Computed values

When the CrTi<sub>2</sub>MoN<sub>4</sub> (11-20) surface [P3m1, no. 156] (7.0 Å film) is calculated with DFT-PBEsol, the work function φ is 3.8 eV.
When the (110) surface of Y5AgIn4 [P4/mmm] (10.0 Å film) is calculated with DFT-r2SCAN, the work function φ is 3.5 eV.
When the NbSn<sub>2</sub> (100) surface [I4/mmm, no. 139] (9.1 Å film) is calculated with AM05, the work function φ is 4.0 eV.
When the ScHfIrCu (110) surface [F-43m, no. 216] (4.5 Å film) is calculated with vdW-DF-cx, the work function φ is 3.1 eV.
When a sheet of PtNb2Se6 [C2/m] (2 layers) is calculated with rVV10, the work function φ is 5.2 eV.
When the (001) surface plane of westerveldite (iron arsenide) (11.8 Å film) is calculated with HSEsol (remark: not the ground state; doubtful), the work function φ is 5.1 eV.
We ran DFT-r2SCAN on the Pd<sub>5</sub>Ag<sub>3</sub> (110) surface [Fmmm, no. 69] (11.4 Å film) and found that its work function φ is 5.0 eV.
We ran DFT-r2SCAN on the Cu<sub>4</sub>As (100) surface [I4/m, no. 87] (8.7 Å film) and found that its work function φ is 4.4 eV.
We ran DFT-r2SCAN on the Sr<sub>2</sub>Pt<sub>2</sub>Pd<sub>2</sub>P<sub>3</sub> (100) surface [I-4m2, no. 119] (6.3 Å film) and found that its work function φ is 4.0 eV.
When the NbWMo<sub>2</sub> (100) surface [Immm, no. 71] (11.1 Å film) is calculated with r2SCAN+SOC, the work function φ is 4.0 eV.
We ran r2SCAN+D3(BJ) on the stage-1 LiC<sub>6</sub> (10-10) surface (11.2 Å film) and found that its work function φ is 5.7 eV.
We ran HISS on the NiAgF<sub>2</sub> (11-20) surface [R-3m, no. 166] (4.4 Å film) (remark: doubtful: this k-mesh is coarse for a metal) and found that its work function φ is 3.0 eV.
When the Sr<sub>3</sub>MgIn (010) surface [Cmcm, no. 63] (11.0 Å film) is calculated with DFT (LDA), the work function φ is 2.7 eV.
We ran rev-vdW-DF2 on the TaAlSi (0001) surface [P3<sub>2</sub>12, no. 153] (9.0 Å film) and found that its work function φ is 4.2 eV.
When the Ca<sub>2</sub>PtP (010) surface [Amm2, no. 38] (6.4 Å film) is calculated with DFT-HSE06, the work function φ is 3.5 eV.
When the (001) surface of NdTiGe [P4/nmm] (7.8 Å film) is calculated with DFT-r2SCAN, the work function φ is 2.3 eV.
When the RuRhCo (110) surface [I4mm, no. 107] (9.3 Å film) is calculated with DFT-PBEsol (remark: doubtful), the work function φ is 5.1 eV.
When the Zr<sub>3</sub>IrGa<sub>5</sub> (10-10) surface [P-62m, no. 189] (23.0 Å film) is calculated with BEEF-vdW, the work function φ is 3.8 eV.
We ran DFT-r2SCAN on the FeCu<sub>8</sub> (001) surface [I4/mmm, no. 139] (7.1 Å film) (remark: not the ground state) and found that its work function φ is 4.5 eV.
When the V<sub>8</sub>Au (100) surface [I4/mmm, no. 139] (8.9 Å film) is calculated with DFT-r2SCAN (remark: doubtful), the work function φ is 3.6 eV.
When the YPt<sub>2</sub>Si (100) surface [Pnma, no. 62] (3.6 Å film) is calculated with DFT-r2SCAN, the work function φ is 4.1 eV.
We ran DFT-PBEsol on a (11-20) thin film of NiAuSnSb (about 10 Å thick (on the ordered crystal's own axes)) and found that its work function φ is 4.6 eV.
We ran DFT-r2SCAN on Bi on the Ta site (site 4 of 4) in a sheet of Ta<sub>4</sub>WSe<sub>10</sub> (1 in 8) and found that its work function φ is 5.5 eV.
We ran DFT (LDA) on the YNi<sub>4</sub>GaAl<sub>2</sub> (11-20) surface [R-3m, no. 166] (8.0 Å film) and found that its work function φ is 4.5 eV.
When the (11-20) surface of WC-type HfS [P-6m2] (6.7 Å film) is calculated with DFT-PBEsol, the work function φ is 3.7 eV.
We ran DFT-HSE06 on the IST (10-10) surface [P-3m1, no. 164] (3.7 Å film) (remark: doubtful: this k-mesh is coarse for a metal) and found that its work function φ is 4.4 eV.
We ran DFT-r2SCAN on the Sc<sub>5</sub>RhAg<sub>4</sub> (101) surface [P4/mmm, no. 123] (6.5 Å film) and found that its work function φ is 3.3 eV.
When the Co<sub>2</sub>Sn<sub>3</sub> (0001) surface [P6<sub>3</sub>/mmc, no. 194] (6.3 Å film) is calculated with optB88-vdW, the work function φ is 4.1 eV.
We ran r2SCAN+SOC on the (10-10) surface of CaIrSn [P-62m] (12.4 Å film) and found that its work function φ is 3.0 eV.
When the YAuSi (10-10) surface [P-62m, no. 189] (18.0 Å film) is calculated with DFT (LDA), the work function φ is 2.8 eV.
We ran HSEsol on the Nb<sub>5</sub>Al (010) surface [Cmmm, no. 65] (6.8 Å film) and found that its work function φ is 5.0 eV.
When the Co<sub>2</sub>Pd<sub>2</sub>Ni<sub>3</sub> (11-20) surface [R3m, no. 160] (6.4 Å film) is calculated with DFT-r2SCAN, the work function φ is 4.4 eV.